DFT results

[r2SCAN meta-GGA] ZnInF4 in P1 (remark: signs depend on the cell's orientation): r61 (ionic) = -2.14 pm/V, r21 (ionic) = -1.69 pm/V, r13 (ionic) = -1.56 pm/V, r11 (ionic) = -0.91 pm/V, r41 (ionic) = 0.77 pm/V, r33 (ionic) = 0.76 pm/V
[r²SCAN and r²SCAN+rVV10] SnGeSe2 in Pmc21 (remark: signs depend on the cell's orientation): r33 (ionic) = -8.45 pm/V, r42 (ionic) = -0.87 pm/V, r23 (ionic) = -0.81 pm/V, r13 (ionic) = -0.49 pm/V, r51 (ionic) = -0.32 pm/V
[r2SCAN meta-GGA] CaZn7O8 in P3m1 (remark: signs depend on the cell's orientation): r33 (ionic) = -0.24 pm/V, r51 (ionic) = -0.01 pm/V, r13 (ionic) = 0.03 pm/V, r22 (ionic) = 0.12 pm/V
[r2SCAN meta-GGA] SnPtTh in F-43m (remark: signs depend on the cell's orientation): r41 (ionic) = -0.90 pm/V
[r²SCAN and r²SCAN+rVV10] ordered Mg0.4Cd0.2Zn0.4Se in Imm2 (remark: signs depend on the cell's orientation): r13 (ionic) = 0.33 pm/V, r51 (ionic) = 0.25 pm/V, r23 (ionic) = 0.01 pm/V, r42 (ionic) = -0.01 pm/V, r33 (ionic) = 0.09 pm/V
[r2SCAN meta-GGA] Al3K4Si3O12Cl sodalite (remark: signs depend on the cell's orientation): r41 (ionic) = 0.52 pm/V
[r2SCAN meta-GGA] ZnNa2SiO4 in Pc (remark: signs depend on the cell's orientation): r11 (ionic) = -0.62 pm/V, r31 (ionic) = 0.55 pm/V, r13 (ionic) = 0.40 pm/V, r42 (ionic) = -0.36 pm/V, r51 (ionic) = 0.35 pm/V, r23 (ionic) = -0.31 pm/V
[r²SCAN and r²SCAN+rVV10] BaSe3 in P-421m (remark: signs depend on the cell's orientation): r63 (ionic) = 0.50 pm/V, r41 (ionic) = 0.22 pm/V
[r2SCAN meta-GGA] ordered CuGa0.5Al0.5S2 in I-42m (remark: signs depend on the cell's orientation): r41 (ionic) = 0.75 pm/V, r63 (ionic) = -0.04 pm/V
[r2SCAN meta-GGA] beta-AlNaO2 (remark: signs depend on the cell's orientation): r33 (ionic) = 1.01 pm/V, r23 (ionic) = -0.75 pm/V, r51 (ionic) = -0.49 pm/V, r42 (ionic) = -0.49 pm/V, r13 (ionic) = -0.46 pm/V
[r2SCAN meta-GGA] Hf2TiPd4Sb4 in I-42m (remark: signs depend on the cell's orientation): r41 (ionic) = -0.57 pm/V, r63 (ionic) = -0.54 pm/V
[r²SCAN and r²SCAN+rVV10] ZnBeTe2 in Cm (remark: signs depend on the cell's orientation): r11 (ionic) = 0.16 pm/V, r42 (ionic) = -0.09 pm/V, r23 (ionic) = -0.34 pm/V, r31 (ionic) = -0.08 pm/V, r53 (ionic) = -0.19 pm/V, r33 (ionic) = 0.05 pm/V
[r2SCAN meta-GGA] Li2SeO4·H2O in P21 (remark: signs depend on the cell's orientation): r22 (ionic) = -1.44 pm/V, r32 (ionic) = -0.49 pm/V, r52 (ionic) = -0.81 pm/V, r12 (ionic) = 0.52 pm/V, r41 (ionic) = -0.35 pm/V, r43 (ionic) = 0.19 pm/V
[r²SCAN and r²SCAN+rVV10] ordered W0.5Mo0.5Se2 in P-6m2 (remark: signs depend on the cell's orientation): r22 (ionic) = -0.02 pm/V
[r²SCAN and r²SCAN+rVV10] BaSeS2 in P-421m (remark: signs depend on the cell's orientation): r63 (ionic) = 0.78 pm/V, r41 (ionic) = 0.46 pm/V
[r2SCAN meta-GGA] tolovkite (IrSbS) in P213 (remark: signs depend on the cell's orientation): r41 (ionic) = 0.10 pm/V